Task: estimate the HSE result for the (10-10) surface of CoIr2Sc3 [No. 164] (3.9 Å film) (remark: doubtful: it includes the strain energy of another functional's geometry).
Answer: E_surf 2.1 J m⁻²

Task: estimate the PBEsol+SOC result for a v_Ga⁰ center (site 1 of 3) in AlGa5N6 [No. 21] (24-atom cell) (remark: doubtful: the moment doesn't fit the electron count, so bands are partly filled on this k-mesh).
Answer: total spin moment m_s of the cell 0.569 Bohr magnetons, largest atomic spin magnetic moment 0.195 Bohr magnetons and maximum on-site orbital magnetic moment (absolute value) 0.000 Bohr magnetons

Q: What does BEEF-vdW give for Ti5Zr [No. 189]?
A: The density of electronic states g(E) within roughly 0.2 eV on either side of the Fermi level is 1.191 states/eV per atom.

Q: What does PET-MAD-S 1.6 (machine-learned potential) give for a Ta_In center in rock-salt InTe (1 in 16)?
A: The substitutional energy is 1.0 eV.

Q: What does PBEsol+DMFT give for InNi6Sb [No. 187]?
A: The largest screened d-shell local moment in the paramagnetic phase is 0.106 Bohr magnetons and the maximum equal-time d-shell moment is 0.987 Bohr magnetons.

Task: estimate the HSE result for a v_Bi⁰ center in BiCu2Sc2 [No. 127] (30-atom cell, from the pure elements) (remark: doubtful: it includes the strain energy of another functional's geometry).
Answer: E_f 2.8 eV

Task: estimate the ωB97X result for TiS2I2 [C2/m].
Answer: calculated largest E_g near the Fermi energy 6.314 eV and calculated energy gap between occupied and unoccupied states 6.314 eV

Task: estimate the rVV10 result for Ti3Se2 [I4/mmm].
Answer: lowest optical phonon frequency at Γ (imaginary shown as negative) 80.49 1/cm

Task: estimate the HSE result for the (010) surface of Hf5ScC6 [No. 12] (9.8 Å film).
Answer: work function Φ 3.8 eV

Q: What does r²SCAN give for Ni2PtCo3 [No. 141]?
A: The density of electronic states g(E) within roughly 0.4 eV on either side of the Fermi level is 0.809 states/eV per atom, the near-E_F spin polarization is -68.50 %, the Hill shear modulus is 108.0 GPa, the Hill-averaged Young's modulus is 279.0 GPa, the elastic stiffness c11 is 313.4 GPa and the elastic stiffness c12 is 149.9 GPa.

Q: What does HISS give for the (10-10) surface of Pt2IrY3Mg3 [No. 189] (18.9 Å film)?
A: The density of electronic states g(E) within roughly 0.2 eV on either side of the Fermi level is 0.530 states/eV per atom.

Q: What does r²SCAN give for the (010) surface of Pt3Fe2 [No. 43] (6.5 Å film) (remark: doubtful: it includes the strain energy of another functional's geometry)?
A: The E_surf is 2.2 J m⁻².

Task: estimate the r²SCAN result for WNi3 [No. 221].
Answer: cell volume per atom 12 Å^3/atom

Q: What does HSE give for a v_O⁰ center in IrMgSrO6 [No. 149] (27-atom cell, from the pure elements) (remark: doubtful: it includes the strain energy of another functional's geometry)?
A: The E_f is -0.3 eV.

Q: What does GGA-PBEsol give for ordered GeS0.5Se0.5 [No. 8]?
A: The lattice parameter along the a axis is 6.650 Å, the b-axis lattice constant is 3.841 Å and the length of lattice vector c is 25.93 Å.

Q: What does PET-OMat-S (machine-learned potential) give for AgZr4Hf [No. 123]?
A: The elastic stiffness c44 is 58.92 GPa, the VRH Poisson's ratio is 0.321, the speed of sound (longitudinal, polycrystalline) is 4.174 km/s, the transverse elastic wave velocity in the polycrystal is 2.142 km/s and the elastic-constant Debye temperature T_D is 254.6 K.

Q: What does r²SCAN give for Cu6NiCo3Pt2 [No. 8]?
A: The volumetric mass density is 11.46 g/cm3, the average nearest-neighbor distance ⟨d_NN⟩ is 2.475 Å, the lattice parameter along the a axis is 5.252 Å, the b-axis lattice constant is 8.545 Å, the length of lattice vector c is 6.632 Å and the lattice parameter β (conventional cell) is 101.4 degrees.

Q: What does r²SCAN give for the (010) surface of Mg2GeO4 [No. 55] (18.0 Å film)?
A: The VBM depth below vacuum is 6.7 eV.

Q: What does EV93 give for the (100) surface of SnSrRb2Te4 [No. 121] (13.0 Å film)?
A: The VBM depth below vacuum is 5.0 eV.

Task: estimate the r²SCAN result for the (001) surface of TaTiSb [No. 139] (14.3 Å film).
Answer: average nearest-neighbor distance ⟨d_NN⟩ 2.839 Å, z_max − z_min of the slab's atomic positions 11.59 Å and minimum interatomic distance 2.810 Å

Q: What does GAM give for the (001) surface of Sc2CoSiGe [C2/m] (8.3 Å film)?
A: The density of electronic states g(E) within roughly 0.2 eV on either side of the Fermi level is 0.765 states/eV per atom.

Q: What does LDA give for the (100) surface of ordered PbS0.5Se0.25Te0.25 [No. 12] (21.1 Å film)?
A: The calculated minimum vertical band gap is 0.717 eV.

Task: estimate the HISS result for the (010) surface of ThLi2K2S4 [No. 12] (6.2 Å film).
Answer: CBM depth below vacuum 1.3 eV

Task: estimate the r²SCAN+rVV10 result for a v_Ta⁰ center in Co7Ta [No. 225] (32-atom cell, Ta-rich).
Answer: E_f 1.6 eV

Q: What does SCAN+rVV10 give for the (110) surface of ScY2Mg [No. 99] (7.4 Å film)?
A: The work function Φ is 3.2 eV.

Q: What does r²SCAN+D4 give for a v_N⁰ center in Ga4InNAs4 [No. 160] (40-atom cell, from the pure elements) (remark: doubtful: it includes the strain energy of another functional's geometry)?
A: The E_f is 1.3 eV.

Task: estimate the CHGNet 0.3.0 (machine-learned potential) result for the (101) surface of Fe2MnF8 [No. 121] (13.0 Å film) (remark: not the ground state).
Answer: E_surf 0.4 J m⁻²

Q: What does WC give for an In_Sn center (next to 3 Au and 3 Cu) in Sn3Cu2Au [No. 194] (1 in 18)?
A: The density of electronic states g(E) within roughly 0.4 eV on either side of the Fermi level is 0.321 states/eV per atom.

Task: estimate the r²SCAN+rVV10 result for a v_Cl⁰ center (site 1 of 2) in ordered MnClBr0.5I0.5 [No. 8] (24-atom cell).
Answer: total spin moment m_s of the cell 1 Bohr magnetons and largest atomic spin magnetic moment 4.580 Bohr magnetons

Q: What does rev-vdW-DF2 give for the (101) surface of Ba4AgIn [P4/mmm] (15.9 Å film)?
A: The density of electronic states g(E) within roughly 0.2 eV on either side of the Fermi level is 1.103 states/eV per atom.

Q: What does HSE give for a (101)-oriented slab of MoW2 (about 12 Å thick ({310} on the underlying cubic axes), with V for the outermost W)?
A: The calculated band gap is 0.0 eV.

Task: estimate the LDA result for an ultrathin sheet of NbZrHf2S8 [No. 6] (1 layer).
Answer: density of electronic states g(E) within roughly 0.2 eV on either side of the Fermi level 0.351 states/eV per atom